Calculations on MgCdGe2P4 (I-4) with DFT-r2SCAN yield a density of 3.79 g/cm³, an energy above competing phases of 0 meV/atom and a cohesive energy of 3.30 eV/atom. With DFT-r2SCAN, we obtain for Fe2Ni3 (C2/m) a density of 8.62 g/cm³, an energy above competing phases of 41 meV/atom, a cohesive energy of 4.73 eV/atom and a states at Fermi level of 0.66 per eV per atom. With DFT-r2SCAN, we obtain for Fe₅Ir₇ (No. 65) a density of 16.78 g/cm³, an energy above competing phases of 112 meV/atom, a cohesive energy of 6.16 eV/atom and a states at Fermi level of 0.71 per eV per atom. With DFT-r2SCAN, we obtain for TbTi₂N (No. 65) a density of 6.72 g/cm³, an energy above competing phases of 167 meV/atom and a states at Fermi level of 0.82 per eV per atom. With DFT-r2SCAN, we obtain for CaZrP₂ (No. 166) a density of 3.77 g/cm³, an energy above competing phases of -62 meV/atom, a cohesive energy of 5.12 eV/atom and a states at Fermi level of 0.11 per eV per atom. With DFT-r2SCAN, we obtain for Cr3S4-type FeTi2S4 (C2/m) a density of 3.92 g/cm³, an energy above competing phases of 2 meV/atom, a cohesive energy of 5.02 eV/atom and a states at Fermi level of 0.39 per eV per atom. When FeTi2S4 (C2/m) is measured, the density is 3.95 g/cm³ (heideite). With r2SCAN+rVV10, we obtain for HgBiSb (C2/m) a density of 9.72 g/cm³, an energy above competing phases of 61 meV/atom, a cohesive energy of 1.98 eV/atom and a states at Fermi level of 0.22 per eV per atom. With DFT-r2SCAN, we obtain for K₂ZnSiTe₄ (No. 121) a density of 4.40 g/cm³, an energy above competing phases of 1 meV/atom and a cohesive energy of 2.86 eV/atom.